1. hexagonal Ca-Nb-Sn compound CaNb₆Sn₆ in P6/mmm, substitutional Pb on the Sn site (Pb_Sn) (site 2 of 3), 1 in every 18 substituted: r²SCAN electronic density of states near the Fermi level (within about 0.4 eV) 0.466 states/eV per atom